Computed values

Q: What does DD-PBE0 on HSE06 geometries give for the Mg_{Si}-O_{i} complex in 4H-SiC (space group P63mc, #186) (4H polytype, charge -1, spin 1/2, on the quasi-cubic site of Si, about Cs symmetry, nucleus: Si with 1 O at 1.63 Å and 3 C at 1.84 to 1.85 Å, 2.63 Å from the atom with the most spin) (remark: the isotropic part lacks core polarization)?
A: The isotropic ²⁹Si hyperfine coupling a is -58.3 MHz and the axial ²⁹Si hyperfine coupling b (A∥ = a + 2b) is -4.23 MHz.

Q: What does r2SCAN on HSE06 geometries give for P on Si's site next to a vacancy of O in HfSiO4 (space group I41/amd) (charge 0, spin 1/2, about Cs symmetry, nucleus: Si with 4 O at 1.62 to 1.63 Å, 3.59 Å from the atom with the most spin) (remark: this charge is never the stable one; the isotropic part lacks core polarization)?
A: The isotropic ²⁹Si hyperfine coupling a is -40.0 MHz and the axial ²⁹Si hyperfine coupling b (A∥ = a + 2b) is -1.14 MHz.

Task: estimate the PBEsol on HSE06 geometries result for Sc on Si's site in Si2N2O (space group Cmc21) (charge +1, spin 1, about C1 symmetry, nucleus: Si with 1 O at 1.61 Å and 3 N at 1.71 to 1.76 Å, 1.76 Å from the atom with the most spin) (remark: the isotropic part lacks core polarization).
Answer: isotropic ²⁹Si hyperfine coupling a 7.15 MHz and axial ²⁹Si hyperfine coupling b (A∥ = a + 2b) -0.23 MHz

Q: What does DFT-HSE06 give for the Sn_{Si}-Zr_{Si} complex in quartz (SiO2) (space group P3221, #154) (charge +1, spin 1/2, about C1 symmetry, nucleus: Si with 4 O at 1.59 to 1.63 Å, 3.71 Å from the atom with the most spin) (remark: the isotropic part lacks core polarization)?
A: The isotropic ²⁹Si hyperfine coupling a is 1.49 MHz and the axial ²⁹Si hyperfine coupling b (A∥ = a + 2b) is -0.34 MHz.

Task: estimate the r2SCAN on HSE06 geometries result for the Pt_{Si}-Sn_{Si} complex in Si (charge -1, spin 1/2, about C1 symmetry, nucleus: Si with 1 Pt at 2.31 Å and 3 Si at 2.33 to 2.37 Å, 2.31 Å from the atom with the most spin) (remark: sensitive to the k-mesh; rough, as it's sensitive to the k-mesh; the isotropic part lacks core polarization).
Answer: isotropic ²⁹Si hyperfine coupling a -107 MHz and axial ²⁹Si hyperfine coupling b (A∥ = a + 2b) -17.7 MHz

Task: estimate the DFT-HSE06 result for the Mg_{Si}-P_{Si} complex in β-Si3N4 (space group P63/m, #176) (charge +1, spin 1, about C1 symmetry, nucleus: Si with 4 N at 1.72 to 1.74 Å, 1.74 Å from the atom with the most spin) (remark: the isotropic part lacks core polarization).
Answer: isotropic ²⁹Si hyperfine coupling a 15.1 MHz and axial ²⁹Si hyperfine coupling b (A∥ = a + 2b) -0.18 MHz

Q: What does DD-PBE0 on HSE06 geometries give for the Si_{B}-V_{B} complex in zinc-blende BN (charge -1, spin 1/2, about Cs symmetry, nucleus: Si with 4 N at 1.62 to 1.74 Å, part of the defect, 3.97 Å from the atom with the most spin) (remark: the isotropic part lacks core polarization)?
A: The isotropic ²⁹Si hyperfine coupling a is -1.13 MHz and the axial ²⁹Si hyperfine coupling b (A∥ = a + 2b) is -0.60 MHz.

Task: estimate the PBEsol on HSE06 geometries result for Re_{Si} in zinc-blende SiGe (an ordered alloy, charge +1, spin 1, about Td symmetry, nucleus: Si with 4 Ge at 2.40 to 2.41 Å, 3.96 Å from the atom with the most spin, mean of 12 alike) (remark: another electronic state than HSE06's; not a gapped ground state in this method; the isotropic part lacks core polarization).
Answer: isotropic ²⁹Si hyperfine coupling a -7.22 MHz and axial ²⁹Si hyperfine coupling b (A∥ = a + 2b) -0.74 MHz